Q: What does ωB97M-V without VV10//ωB97X-D3(BJ) give for gaseous SnBr3 (name: tin tribromide) (remark: not checked against measurements)?
A: The orientationally averaged static electronic polarizability is 16.6 Å³.

Q: What does ωB97M-V without VV10//ωB97X-D3(BJ) give for gaseous Sn(O2CH)2 (name: bis(formato)tin) (remark: not checked against measurements)?
A: The orientationally averaged static electronic polarizability is 10.8 Å³.

Task: estimate the ωB97M-V without VV10//ωB97X-D3(BJ) result for gaseous In(OiPr)3 (name: triisopropoxoindium) (remark: not checked against measurements).
Answer: orientationally averaged static electronic polarizability 23.6 Å³

Task: estimate the ωB97M-V without VV10//ωB97X-D3(BJ) result for gaseous CBr3 (name: tribromomethyl radical) (remark: not checked against measurements).
Answer: orientationally averaged static electronic polarizability 11.7 Å³

Task: estimate the ωB97M-V without VV10//ωB97X-D3(BJ) result for gaseous AlF3(C2H4) (name: (ethylene)trifluoroaluminium) (remark: not checked against measurements).
Answer: orientationally averaged static electronic polarizability 6.89 Å³

Q: What does ωB97M-V without VV10//ωB97X-D3(BJ) give for gaseous W(CO)5(PH3) (name: pentacarbonyl(phosphine)tungsten) (remark: not checked against measurements)?
A: The orientationally averaged static electronic polarizability is 23.4 Å³.

Q: What does ωB97M-V without VV10//ωB97X-D3(BJ) give for gaseous SnMe3(OCH2CF3) (name: trimethyl(2,2,2-trifluoroethoxo)tin) (remark: not checked against measurements)?
A: The orientationally averaged static electronic polarizability is 16.0 Å³.

Q: What does ωB97M-V without VV10//ωB97X-D3(BJ) give for gaseous ZnCl2(AsH3) (name: (arsine)dichlorozinc) (remark: not checked against measurements)?
A: The orientationally averaged static electronic polarizability is 13.0 Å³.

Task: estimate the ωB97M-V without VV10//ωB97X-D3(BJ) result for gaseous FeI3 (name: iron triiodide) (remark: not checked against measurements).
Answer: orientationally averaged static electronic polarizability 23.2 Å³

Q: What does ωB97M-V without VV10//ωB97X-D3(BJ) give for gaseous SbFCl (name: chlorofluoroantimony) (remark: not checked against measurements)?
A: The orientationally averaged static electronic polarizability is 8.07 Å³.

Task: estimate the ωB97M-V without VV10//ωB97X-D3(BJ) result for gaseous SeCl(NHMe) (name: chloro(methylamido)selenium) (remark: not checked against measurements).
Answer: orientationally averaged static electronic polarizability 9.88 Å³

Q: What does ωB97M-V without VV10//ωB97X-D3(BJ) give for gaseous BMeF2 (name: difluoro(methyl)borane) (remark: not checked against measurements)?
A: The orientationally averaged static electronic polarizability is 4.18 Å³.

Task: estimate the ωB97M-V without VV10//ωB97X-D3(BJ) result for gaseous Rh(MeCp)2 (name: bis(methylcyclopentadienyl)rhodium) (remark: not checked against measurements).
Answer: orientationally averaged static electronic polarizability 24.5 Å³

Task: estimate the ωB97M-V without VV10//ωB97X-D3(BJ) result for gaseous BOI (name: iodooxoboron) (remark: not checked against measurements).
Answer: orientationally averaged static electronic polarizability 7.07 Å³

Task: estimate the ωB97M-V without VV10//ωB97X-D3(BJ) result for gaseous SeOBr2 (name: dibromooxoselenium) (remark: not checked against measurements).
Answer: orientationally averaged static electronic polarizability 12.0 Å³

Q: What does ωB97M-V without VV10//ωB97X-D3(BJ) give for gaseous Ti(OMe) (name: methoxotitanium) (remark: not checked against measurements; a ground state's spin is unsure)?
A: The orientationally averaged static electronic polarizability is 17.5 Å³.

Q: What does ωB97M-V without VV10//ωB97X-D3(BJ) give for gaseous TaMe3 (name: trimethyltantalum) (remark: not checked against measurements; a ground state's spin is unsure; spin-contaminated)?
A: The orientationally averaged static electronic polarizability is 14.7 Å³.

Q: What does ωB97M-V without VV10//ωB97X-D3(BJ) give for gaseous TiF(NH2) (name: amidofluorotitanium) (remark: not checked against measurements)?
A: The orientationally averaged static electronic polarizability is 9.74 Å³.

Task: estimate the ωB97M-V without VV10//ωB97X-D3(BJ) result for gaseous IrCp(cod) (name: (1,5-cyclooctadiene)(cyclopentadienyl)iridium) (remark: not checked against measurements).
Answer: orientationally averaged static electronic polarizability 25.7 Å³

Task: estimate the ωB97M-V without VV10//ωB97X-D3(BJ) result for gaseous SiMe3(SH) (name: trimethyl(sulfanyl)silane) (remark: not checked against measurements).
Answer: orientationally averaged static electronic polarizability 12.9 Å³

Task: estimate the ωB97M-V without VV10//ωB97X-D3(BJ) result for gaseous CrO2(OH)2 (name: dihydroxodioxochromium) (remark: not checked against measurements).
Answer: orientationally averaged static electronic polarizability 7.25 Å³

Q: What does ωB97M-V without VV10//ωB97X-D3(BJ) give for gaseous Si(OH)(OtBu)3 (name: tris(tert-butoxy)(hydroxy)silane) (remark: not checked against measurements)?
A: The orientationally averaged static electronic polarizability is 27.3 Å³.

Task: estimate the ωB97M-V without VV10//ωB97X-D3(BJ) result for gaseous ZnH(CF3) (name: hydrido(trifluoromethyl)zinc) (remark: not checked against measurements).
Answer: orientationally averaged static electronic polarizability 6.09 Å³

Task: estimate the ωB97M-V without VV10//ωB97X-D3(BJ) result for gaseous SiCpF3 (name: (cyclopentadienyl)trifluorosilane) (remark: not checked against measurements).
Answer: orientationally averaged static electronic polarizability 11.4 Å³

Q: What does ωB97M-V without VV10//ωB97X-D3(BJ) give for gaseous SiFBr2I (name: dibromofluoroiodosilane) (remark: not checked against measurements)?
A: The orientationally averaged static electronic polarizability is 14.8 Å³.

Task: estimate the ωB97M-V without VV10//ωB97X-D3(BJ) result for gaseous Mo(MeCp)(CO)(NO) (name: carbonyl(methylcyclopentadienyl)(nitrosyl)molybdenum) (remark: not checked against measurements).
Answer: orientationally averaged static electronic polarizability 20.2 Å³

Q: What does ωB97M-V without VV10//ωB97X-D3(BJ) give for gaseous CoCl2(NHMe2) (name: dichloro(dimethylamine)cobalt) (remark: not checked against measurements)?
A: The orientationally averaged static electronic polarizability is 13.4 Å³.

Q: What does ωB97M-V without VV10//ωB97X-D3(BJ) give for gaseous SiMe2(OSiH3) (name: dimethyl(siloxo)silicon) (remark: not checked against measurements)?
A: The orientationally averaged static electronic polarizability is 13.0 Å³.

Task: estimate the ωB97M-V without VV10//ωB97X-D3(BJ) result for gaseous PH(NMe2) (name: (dimethylamido)hydridophosphorus) (remark: not checked against measurements).
Answer: orientationally averaged static electronic polarizability 10.1 Å³

Q: What does ωB97M-V without VV10//ωB97X-D3(BJ) give for gaseous PtS (name: platinum monosulfide) (remark: not checked against measurements)?
A: The orientationally averaged static electronic polarizability is 8.74 Å³.

Task: estimate the ωB97M-V without VV10//ωB97X-D3(BJ) result for gaseous GeH3(NEtMe) (name: (ethylmethylamino)germane) (remark: not checked against measurements).
Answer: orientationally averaged static electronic polarizability 12.0 Å³

Q: What does ωB97M-V without VV10//ωB97X-D3(BJ) give for gaseous LaCl2I (name: dichloroiodolanthanum) (remark: not checked against measurements)?
A: The orientationally averaged static electronic polarizability is 16.4 Å³.